Calculated properties

Calculations on a P<sub>O</sub> center in low quartz (silica) (net spin 1 μB at charge +4 and 0 μB at charge +3, in a metastable form at charge +4) with DD-r2SCAN (remark: it has rearranged away from the named sites; one charge is never the lowest (negative U); an unsure charge correction; one vibration describes it poorly; such values missed their lab check) yield a HR factor, q = +4, starting at the q = +3 geometry of 51, an effective vibrational energy ħΩ of the charge +4 state along the +4/+3 configuration coordinate of 45 meV, a HR factor, q = +3, starting at the q = +4 geometry of 77, an effective vibrational energy ħΩ of the charge +3 state along the +4/+3 configuration coordinate of 33 meV and a PL FWHM (0 K, electron capture, initial charge +4) of 0.48 eV.